Simulation summary

[r²SCAN+U+rVV10] CaMn3Br8 [R-3m]: mean atomic volume = 28.2 Å³ per atom